Calculations on the surface reaction BHOC(CH3)(CHC(CH3)(O))_ads → acac_ads + BH_ads on Mo(110) (acac: acetylacetonate) with rev-vdW-DF2 yield a breaking B-O bond distance at the TS of 1.91 Å, a magnitude of the imaginary vibrational wavenumber at the saddle point, slab kept rigid of 340 cm⁻¹, a net Bader charge of the adsorbate at the transition state of -2.08 e and a ZPE correction to the forward barrier of -0.07 eV.

Calculations on the surface reaction BOC(CH3)(CHC(CH3)(O))(ads) → acac(ads) + B(ads) on Rh(211) (acac: acetylacetonate) with rev-vdW-DF2 yield a breaking B-O bond distance at the TS of 2.04 Å, a magnitude of the imaginary vibrational wavenumber at the saddle point, slab kept rigid of 206 cm⁻¹, a net Bader charge of the adsorbate at the transition state of -0.24 e and a ZPE correction to the forward barrier of -0.03 eV.